DFT results

Formula; Symmetry; Case; Method; Remark; ¹⁷O A_iso [MHz]; Anisotropic ¹⁷O hyperfine coupling constant b (A∥ = a + 2b) [MHz]
hafnia; Pca2_1; defect pair of substitutional F on the O site and substitutional N on the O site (F_{O}–N_{O}), charge -1, spin 1/2, on the O site with 3 Hf at a mean 2.10 Å and the O site with 4 Hf at a mean 2.18 Å, about C1 symmetry, nucleus: O with 4 Hf at 2.11 to 2.21 Å, 2.14 Å from the atom with the most spin; r2SCAN on HSE06 geometries; "this charge is never the stable one; the electron may be partly the host's own; in a test radical the isotropic part was over 25% off the all-electron value"; -15.5; -7.36
corundum (aluminum oxide); -; defect pair of substitutional La on the Al site and substitutional Y on the Al site (La_{Al}–Y_{Al}), charge +2, spin 1, about C1 symmetry, nucleus: O with 3 Al at 1.88 to 1.97 Å, 1 O at 2.14 Å and 1 Y at 2.52 Å, 7.27 Å from the atom with the most spin; r2SCAN on HSE06 geometries; in a test radical the isotropic part was over 25% off the all-electron value; -39.7; -37.6